Calculated properties

OH-terminated α-quartz SiO₂(0001) with 9.7 geminal OH groups per nm², ordered monolayer of the aminosilane C6H17NSi (O-H* + R-SiMe2(NMe2) → O-SiMe2R* + HNMe2, R = ethyl), 3.25 molecules per nm², 2 per cell | rev-vdW-DF2 (remark: not checked against measurements) | reaction energy per molecule relative to the uncoated surface and gas-phase molecules (negative = favorable) -0.37 eV | energy change per unit area on reaction of the gas with the uncoated surface (negative if energy is released) -1.2 eV/nm²
amorphous In-Ga-Zn oxide (In:Ga:Zn = 1:1:4), O atom (bonded to 1 In and 4 Zn; 3.12 Å from the defect) at an O vacancy holding one H (charge -1; as H on metal; the missing O was bonded to 1 In, 1 Ga and 2 Zn; nearest metals Zn at 1.6 Å, In at 1.6 Å, Zn at 2.1 Å, Zn at 2.4 Å and Ga at 2.9 Å) | r2SCAN (remark: not checked against measurements; a learned potential made the glass; it may ionize in a larger cell; metals trap two of the electrons, and in HSE06 such forms are almost never as stable as charge +1; without the cell's charged background, about 0.2 eV higher per unit of positive charge; with the core hole its sign may differ) | initial-state O 1s core-level binding energy shift relative to the O average in the defect-free film 0.11 eV | initial-state oxygen 1s core-electron binding energy minus that of the same atom without the defect 0.02 eV
phosphorus at the coincidence-lattice interface of rhodium (111) with the nitrogen-terminated (111) face of TiN, one solute atom per 1.00 nm², matched at 16:13 surface cells, rotated by 13.9°, TiN strained by -0.4% and -0.4% | PBEsol (remark: not checked against measurements; an idealized interface, with no sites tried inside the TiN) | solute binding energy at the most stable site relative to a substitutional site in bulk Rh, negative if bound -0.56 eV
BaCu₂As₂ (I4/mmm, No. 139), r2SCAN structure | LAK | ρ₀λ product along a (constant mean free path approximation) 13.1 ×10⁻¹⁶ Ω m² | c-axis ρ₀λ figure of merit in the constant-mean-free-path approximation 24.3 ×10⁻¹⁶ Ω m² | ρ0λ from the directionally averaged conductivity in the constant-mean-free-path approximation 15.4 ×10⁻¹⁶ Ω m²
amorphous phase of InGaZnO₄ (3 K/ps quench), Ga atom (bonded to 4 O; 2.61 Å from the defect) at an O vacancy (charge 0; the missing O was bonded to 2 Ga and 1 Zn; nearest metals Zn at 1.4 Å, Ga at 1.6 Å, Ga at 2.6 Å, Ga at 3.2 Å and Zn at 3.5 Å) | r2SCAN (remark: such values missed their lab check; a learned potential made the glass) | ⁷¹Ga C_Q 24.8 MHz | EFG tensor asymmetry 0.75
clean W(110), reaction SiMe2(nBu)(NMe2) → SiMe2(nBu)* + NMe2* (SiMe2(nBu)(NMe2) = butyl(dimethylamino)dimethylsilane), 1.13 nm² cell, gas at 10 Pa | transition-state theory on optB88-vdW//r2SCAN+rVV10 (remark: r2SCAN+rVV10 missed its lab check on sticking probabilities; a lower path may exist; crowded by its periodic images; with estimated vibrations) | log10 of the rate constant from the adsorbed state in s⁻¹ at 250 °C 4.9
pair of neutral Al and Se atoms in vacuum, lowest electronic state found, relative to the separate atoms | scalar-relativistic CCSD(T) (remark: not checked against measurements) | E_int at R = 2 Å -3.271 eV
macedonite (PbTiO₃), Cr-for-Ti substitution (CrTi) | r2SCAN with HSE06 band edges (remark: this method missed its lab check on levels) | zero-phonon line energy E_ZPL for capture of an electron by the defect with charge 0 1.73 eV | relaxation energy for electron capture in charge state 0 1.02 eV | mean phonon energy of the q → q − 1 electron-capture transition with q = 0 73 meV | classical ΔEb for nonradiative electron capture at charge 0 0.12 eV | photoluminescence linewidth at 300 K for recombination of a conduction-band electron with the defect in charge state 0 0.68 eV
gas-phase reaction Ti(MeCp)Et3 → Ti(MeCp)Et2 + Et | a collision-limit estimate on ωB97M-V//PBE0-D3(BJ) (remark: not checked against measurements) | upper-bound log10 k(p→∞) at 200 °C, with k in s⁻¹ -3.0 | upper-bound log10 k(p→∞) at 300 °C, with k in s⁻¹ 0.9 | upper-bound log10 k(p→∞) at 400 °C, with k in s⁻¹ 3.7
Si₃Ge (P-4m2) doped with indium to 7.5×10²⁰ cm⁻³ (2.08% of the silicon sites), ordered alloy, periodic array of neutral dopants, site beside 2 Si and 2 Ge, at the undoped r2SCAN lattice, site symmetry mm2, no spin-orbit coupling | r2SCAN (remark: not checked against measurements; another form is close in energy, and other methods may prefer it) | zone-folding-corrected Fermi velocity ratio vF(doped)/vF(undoped band) 0.95 | fraction of spectral weight remaining in the unfolded band at the Fermi surface (FS) 75 % | fraction of the band's weight on indium at the Fermi surface 8.1 % | fraction of the band on the replaced host atom prior to doping, at the Fermi surface 1.4 %
gas-phase DEA reaction TaO(OH)₃ + e⁻ → Ta(OH)₃⁻ + O | CCSD(T)//ωB97X-D3(BJ) (remark: not checked against measurements) | 0 K thermochemical threshold energy 8.02 eV
gas-phase DEA reaction InH₃(PH₃) + e⁻ → InH₂(PH₃)⁻ + H | r2SCAN-D4//ωB97X-D3(BJ) (remark: not checked against measurements) | 0 K thermochemical threshold energy 1.81 eV
HfNi₂Si₂ (I4/mmm, No. 139) | r2SCAN + Boltzmann transport (remark: this method missed its lab check) | phonon-limited electrical resistivity along a at 295 K 15.3 micro-ohm cm | c-axis phonon-limited resistivity at 295 K 8.27 micro-ohm cm | direction-averaged phonon-limited resistivity at 295 K 11.9 micro-ohm cm
NH₂⁻ formation via Se atom loss upon electron attachment to gas-phase Se(NH₂) | ωB97M-V//ωB97X-D3(BJ) (remark: not checked against measurements) | 0 K thermochemical threshold energy 2.08 eV
gas-phase abstraction Pt(MeCp)(CH3)3 + Cl → Pt(MeCp)(CH2)(CH3)2 + HCl | ωB97X-D3(BJ) | q_Pt (Hirshfeld, product 1) 0.49 e | interatomic distance R(Cl-H) of the newly created bond in the second product 1.28 angstrom | Mayer bond order of the new Cl-H bond in the second product 0.99 | q_Hirshfeld(Cl) in product 2 -0.13 e
the gas-phase protolysis Rh(CH2CHCH2)3 + HCl → Rh(CH2CHCH2)2Cl + CH3CHCH2 | PW6B95-D3(BJ)//ωB97X-D3(BJ) (remark: the same calculation in ωB97M-V missed its lab check on activation energies) | enthalpic barrier at 298 K from infinitely separated reactants along the singlet reaction path 35.1 kJ mol⁻¹
pair of neutral Kr and Cs atoms in vacuum, lowest electronic state found, relative to the separate atoms | scalar-relativistic r2SCAN (remark: not checked against measurements) | E_int at R = 3.5 Å 0.088 eV | E_int at R = 3.75 Å 0.041 eV
the reaction CH3CHC* → CH2CHC* + H* on Ni/Si-terminated NiSi(111) | harmonic transition-state theory on optB88-vdW//rev-vdW-DF2 (remark: the same calculation in rev-vdW-DF2 missed its lab check on barriers) | log10 of the forward rate constant in s⁻¹ at 200 °C 1.6 | log10 of the forward rate constant in s⁻¹ at 300 °C 3.6 | log10 of the forward rate constant in s⁻¹ at 400 °C 5.0 | log10 of the reverse rate constant in s⁻¹ at 300 °C, per site at unit coverages 2.8
a-Al₂O₃ with a surface OH coverage of 7.2 per nm², reaction [C2H3O2]* + AlMe2(OiPr) → Me* + [C2H3O2]AlMe(OiPr)* (AlMe2(OiPr) = isopropoxodimethylaluminium) at a full inhibitor layer of acetic acid (bound by AcOH + OH* → C2H3O2* + H2O; 5.4 per nm²), 1.11 nm² cell, gas at 10 Pa | transition-state theory on optB88-vdW//r2SCAN+rVV10 (remark: not checked against measurements; one patch of a glass that a learned potential made; the reference layer relaxed to a lower form; the slab has a lower form; with estimated vibrations) | log10 of the rate constant from the adsorbed state in s⁻¹ at 250 °C -10.3
gaseous S(OH), name: hydroxosulfur | ωB97M-V//ωB97X-D3(BJ) (remark: not checked against measurements) | IP_vert 9.64 eV | IE_ad 9.42 eV | vertical electron affinity 1.34 eV | adiabatic electron affinity (EA_a) 1.58 eV | VDE of the anion 1.79 eV
SiMe3Cl adsorbed on fluorinated wurtzite ZnO(10-10), with 11.9 F per nm², coverage 0.75 per nm², reacted: split into SiC3H9 (on F) and Cl (on Zn), 1 Si-Cl bond opened | RPBE-D3//r2SCAN+rVV10 (remark: not checked against measurements; the surface is metastable, as it has a lower form; other products may be lower) | reactive chemisorption energy, gas-phase reference (negative = exothermic) -1.18 eV
RuAl6 (Cmcm) | optB88-vdW//rev-vdW-DF2 (remark: has imaginary modes) | ΔHf(298 K), harmonic approximation -0.332 eV/atom
an isolated pair of neutral Cl and Se atoms, lowest electronic state found, head-on collision, by centre-of-mass energy | scalar-relativistic Hartree-Fock (remark: not checked against measurements) | classical turning point at 1 eV 1.771 angstrom | classical turning point at 3 eV 1.673 angstrom | classical turning point at 10 eV 1.500 angstrom | classical turning point at 30 eV 1.290 angstrom | classical turning point at 100 eV 1.019 angstrom | classical turning point at 300 eV 0.750 angstrom
SiClF₃ on the Si/Ti-terminated (0001) surface of Ti₅Si₃ | RPBE//rev-vdW-DF2 (remark: the same calculation in rev-vdW-DF2 missed its lab check; its magnetic state may differ from rev-vdW-DF2's; the program warned about an electronic state; some starts fell apart, so it may be short-lived) | Ead (negative = bound) -0.80 eV | ΔE_form (ref. HF(g), SiH₄(g), HCl(g), H₂(g)) -4.96 eV
gaseous Rh(allyl)3, name: tris(allyl)rhodium | ωB97M-V//ωB97X-D3(BJ) | C(2p) character of the attached electron's orbital in the anion's rearranged structure 54 % | Rh(4d) character of the attached electron's orbital in the anion's rearranged structure 37 % | rms radius of the added electron's orbital after rearrangement of the anion 2.2 angstrom
ordered Hf₀.₅Zr₀.₅O₂ (Pc, No. 7), O-O pair (Oᵢ–Oᵢ), polar orthorhombic phase, Hf and Zr in alternate (001) planes, charge -1, spin 1/2, about C1 symmetry, nucleus: Zr with 9 O at 2.04 to 2.82 Å, 2.1 Å from the atom with the most spin | r2SCAN on HSE06 geometries (remark: this charge is never the stable one; the isotropic part lacks core polarization; in a test radical the isotropic part was over 25% off the all-electron value) | axial hyperfine parameter b of ⁹¹Zr (defined by A∥ = a + 2b) -0.88 MHz
gaseous SeH(NH2) | PBE0-D3(BJ) | electric dipole moment 1.78 D | ε_HOMO -6.77 eV | theoretical ε_LUMO − ε_HOMO 6.01 eV | ZPVE 89.1 kJ mol⁻¹ | standard molar entropy at 298 K 260 J/(mol K) | wavenumber of the strongest IR-active mode in the harmonic approximation 588 cm⁻¹
the gas-phase ion-pair formation e⁻ + AsHI → AsH⁺ + I⁻ + e⁻ | r2SCAN-D4//ωB97X-D3(BJ) (remark: not checked against measurements) | 0 K thermochemical threshold energy 8.94 eV
HfSiO₄ (I4₁/amd, No. 141), Mo-for-Si substitution (MoSi) | r2SCAN | dNN(Mo–O) at q = +2 1.75 angstrom | Mo off-site displacement, q = +2 0.00 angstrom | dNN(Mo–O) at q = +1 1.80 angstrom | Mo off-site displacement, q = +1 0.00 angstrom | dNN(Mo–O) at q = 0 1.85 angstrom | Mo off-site displacement, q = 0 0.00 angstrom
Σ7 (321)[-111] symmetric tilt grain boundary in diamond-cubic Ge | r2SCAN (remark: not checked against measurements) | grain boundary energy 0.624 J/m^2 | excess volume per unit area 0.08 angstrom
Pd/Pd(100), single adatom | transition-state theory on r2SCAN+rVV10 with PBEsol's prefactor (remark: this method missed its lab check on barriers; the slab's magnetism may be an artefact) | site-to-site jump frequency per path along the easiest direction at 25 °C 0.043 s⁻¹ | site-to-site jump frequency per path along the easiest direction at 100 °C 26 s⁻¹ | site-to-site jump frequency per path along the easiest direction at 250 °C 38000 s⁻¹ | site-to-site jump frequency per path along the easiest direction at 400 °C 2.1e+06 s⁻¹
C₂H₂ adsorbate on Mo₃Si(110), Si-terminated | RPBE//rev-vdW-DF2 (remark: the same calculation in rev-vdW-DF2 missed its lab check on binding energies) | G_ads (harmonic), 10 Pa, 200 °C -0.39 eV | G_ads (harmonic), 10 Pa, 300 °C -0.13 eV | G_ads (harmonic), 10 Pa, 400 °C 0.12 eV